## zirconium tin sulfide ZrSn$_{2}$S$_{6}$ [C2/m], atomically thin sheet, 1L nanosheet
PBE+D3(BJ) results
electron affinity: 5.63 eV

## intermetallic SrCu$_{2}$Ga(11$\bar{2}$0) surface [R$\bar{3}$m], 6.3 Å thick film
PBE+D4 results
remark: doubtful: it includes the strain energy of another functional's geometry
surface energy: 1.11 J/m²

## gallium aluminum nitride GaAlN$_{2}$ [P$\bar{4}$m2], (100) surface, 7.9 Å thick film
DFT (PBEsol) results
surface energy: 2.18 J/m²

## Al4B4Sb5As3 [P3m1], Se substituting for As (next to 4 B), 1 in 9
DFT (LDA) results
theoretical gap between filled and empty levels: 0.000 eV

## Ga$_{2}$NP [R3m], sulfur substituting for nitrogen (S$_{\mathrm{N}}$), 1/7 substitution
DFT (LDA) results
density of states within about 0.4 eV of the Fermi level: 0.101 states/eV per atom

## Al$_{2}$PAs(11$\bar{2}$0) surface [R3m], 9.9 Å thick film
PBEsol+D3(BJ) results
theoretical smallest direct gap: 1.176 eV

## SrPdCdGa2 [P4/nmm], (100) surface, 6.6 Å film
DFT (PBE) results
work function: 3.51 eV

## Pd$_{2}$GeSi [P4/mmm]
DFT (PBE) results
lattice constant a: 2.991 Å
lattice constant c: 6.927 Å
density: 8.401 g/cm³
mean distance to the nearest neighbour: 2.652 Å
shortest distance between two atoms: 2.560 Å

## SnSi$_{6}$Ge$_{7}$ [C2]
PET-OMat-S (machine-learned potential) results
bulk modulus: 67 GPa

## Hf2ZrWC4 [C2/m], (010) surface, 4.8 Å film
PET-MAD-S 1.6 (machine-learned potential) results
surface energy: 3.54 J/m²

## indium gallium aluminum arsenide InGaAlAs$_{3}$ [P3m1], (11$\bar{2}$0) surface, 4.1 Å thick film
PBE+D4 results
theoretical band gap: 1.66 eV

## Si5C3Ge2 [C2]
DFT (PBEsol) results
volume: 13.9 Å³ per atom